First-principles data

hafnium oxide (HfO₂) (space group #29), defect pair of a C substitutional on O and a Mg substitutional on Hf, charge +1, at a 3-fold site of O, C1 symmetry, local vibrational mode: the 2nd highest of 2, an asymmetric O-C-O stretch | RPBE at r2SCAN's lattice (remark: its lab check passed, but had no case like this) | wave number within the harmonic approximation: 877 cm^-1
gallium nitride (GaN), defect pair of a Mg substitutional on Ga and a Si substitutional on Ga, charge 0, C1 symmetry, local vibrational mode: the highest of 9, mainly a stretch of N-Si | RPBE at r2SCAN's lattice | wave number within the harmonic approximation: 833 cm^-1
4H-silicon carbide, defect pair of antisite C on the Si sublattice and a Ga substitutional on Si, 4H polytype, charge -1, Cs symmetry, local vibrational mode: the 2nd highest of 4, mostly of atoms other than the defect's C, in a phonon gap | PBEsol at r2SCAN's lattice (remark: its lab check passed, but had no case like this) | wave number within the harmonic approximation: 684 cm^-1
uncovered (110) face of molybdenum, band of the B-Cl stretch of Cl bonded to B and Mo (mixed with the symmetric Mo-B stretch of B bonded to two Cl and three Mo; one mode per cell) at the reacting site after the step BCl3 → BCl2* + Cl*, cell area 1.1 nm² | r2SCAN+rVV10 (remark: such values missed their lab check in r2SCAN+rVV10; the product may have lower forms) | wave number (harmonic): 647 cm^-1
hydroxylated α-cristobalite SiO₂(101) (single silanols, 4.9 OH/nm²), loss peak (mostly the O-H stretch of OH bonded to Zr; the lower in wavenumber of 2 such) in the infrared difference spectrum (after less before, reacting groups only, field normal to the surface, 20 cm-1 line width) of the step Zr-O-H* + Hf(NMe2)4 → Zr-O-Hf(NMe2)3* + HNMe2 (earlier: ZrCl4 binds at O-H and loses Cl as HCl, then H2O replaces the grafted group's Cl with OH, releasing HCl (three times)), cell area 1.6 nm² | r2SCAN+rVV10 (remark: such values missed their lab check in r2SCAN+rVV10; the product may have lower forms) | wave number (harmonic): 3801 cm^-1
Si(100)-(2×1):H with one H bonded to each Si of every dimer, band of the symmetric N-C stretch of CH2 bonded to C and N (mixed with the C-C stretch of CH3 bonded to C; rock of CH3 bonded to C; the higher in wavenumber of 2 such; one mode per cell) at the reacting site after the step Si-H* + Hf(NEt2)4 → Si-Hf(NEt2)3* + HNEt2, cell area 1.2 nm² | r2SCAN+rVV10 (remark: the product may have lower forms) | wave number (harmonic): 884 cm^-1 | harmonic wavenumber after deuteration (H → D): 728 cm^-1
uncovered (0001) face of ruthenium, band of the antisymmetric deformation of CH3 bonded to Si (mixed with the umbrella of CH3 bonded to N; the higher in wavenumber of 2 such; 3 modes per cell) at the reacting site after the step SiMe3* → SiMe2* + Me* (earlier: SiMe3(NMe2) dissociates at its bond to NMe2), cell area 1.0 nm² | r2SCAN+rVV10 (remark: such values missed their lab check in r2SCAN+rVV10; the product may have lower forms) | intensity-weighted mean harmonic frequency: 1423 cm^-1 | harmonic wavenumber after deuteration (H → D): 1032 cm^-1
bare rutile-type TiO₂(110), band of the skeletal bend at Ti bonded to six O (mixed with the symmetric Hf-O stretch of O bonded to Hf and two Ti; one mode per cell) at the reacting site after the step HfCl4 → HfCl3* + Cl*, cell area 1.1 nm² | r2SCAN+rVV10 (remark: such values missed their lab check in r2SCAN+rVV10; the product may have lower forms) | wave number (harmonic): 705 cm^-1
hydroxylated α-Al₂O₃(0001) surface with 15.3 bridging OH groups per nm², band of the bend of OH bonded to two Al (mixed with the Mo-F stretch of F bonded to Mo; the 4th highest in wavenumber of 4 such; one mode per cell) at the reacting site after the step O-H* + MoF6 → O-MoF5* + HF, cell area 1.4 nm² | r2SCAN+rVV10 (remark: such values missed their lab check in r2SCAN+rVV10; the product may have lower forms; less sure, as it couples to atoms that were held) | wave number (harmonic): 718 cm^-1
2H-molybdenum disulfide, O substitutional on S, 2H polytype, at the measured lattice, charge 0, C3v symmetry, local vibrational mode: the highest of 3 | hybrid DFT (HSE06) | wave number within the harmonic approximation: 567 cm^-1
CuAu-I ordered InGaAs2 (space group P-4m2), vacancy of In next to interstitial H, In and Ga in alternate (001) planes (the real alloy is mostly random), charge -1, Cs symmetry, local vibrational mode: the highest of 3, mainly a stretch of As-H | HSE06 at r2SCAN's lattice | harmonic vibrational frequency (64-site supercell, single k-point): 2127 cm^-1
a-InGaZnO₄ terminated by OH at an areal density of 6.9 nm⁻², band of the symmetric Al-C stretch of CH3 bonded to Al (mixed with the rock of CH3 bonded to Al; one mode per cell) at the reacting site before the step O-H* + O-AlMe2* → (O)2AlMe* + CH4 (earlier: AlMe3 monomer binds at O-H and loses Me as CH4), cell area 1.2 nm² | DFT-PBEsol (remark: such values missed their lab check in r2SCAN+rVV10; one small patch, and a learned potential made the glass) | wave number (harmonic): 572 cm^-1
(1̄11) facet of monoclinic ZrO₂ hydroxylated to 4.5 bridging OH sites per nm², band of the O-H stretch of OH bonded to two Zr (one mode per cell) at the reacting site after the step O-H* + HfCl4 → O-HfCl3* + HCl, cell area 1.3 nm² | rev-vdW-DF2 (remark: such values missed their lab check in r2SCAN+rVV10; the product may have lower forms) | wave number (harmonic): 3585 cm^-1
β-Si₃N₄(0001) with 6.0 NH₂/nm² and 6.0 NH/nm², band of the symmetric N-H stretch of weakly hydrogen-bonded NH2 bonded to Hf and Si (one mode per cell) at the reacting site after the step N-H* + Hf(NMe2)4 → N-Hf(NMe2)3* + HNMe2, cell area 1.5 nm² | r2SCAN+rVV10 (remark: such values missed their lab check in r2SCAN+rVV10; the product may have lower forms) | wave number (harmonic): 3444 cm^-1 | harmonic wavenumber after deuteration (H → D): 2492 cm^-1
hexagonal lanthanum oxide (space group #164), defect pair of an Al substitutional on La and an O monovacancy, charge +2, at a 6-fold site of O, 4-fold site of O and a 4-fold site of O, C1 symmetry, local vibrational mode: the 2nd highest of 4, mainly a stretch of O-Al | PBEsol at r2SCAN's lattice (remark: its lab check passed, but had no case like this) | wave number within the harmonic approximation: 623 cm^-1
gallium arsenide (GaAs), defect pair of a Mg substitutional on Ga and an O substitutional on As, charge 0, Cs symmetry, local vibrational mode: the highest of 4, shared by the defect's Mg and O | PBEsol at r2SCAN's lattice | harmonic vibrational frequency (64-site supercell, single k-point): 477 cm^-1
AlN(10-10), with one NH2 on each top Al and one H on each top N, band of the bend of NH bonded to three Al (the 2nd highest in wavenumber of 4 such; one mode per cell) at the reacting site after the step N-H* + HfCl4 → N-HfCl3* + HCl, 0.9 nm² cell | DFT-PBEsol (remark: the product may have lower forms) | wave number (harmonic): 998 cm^-1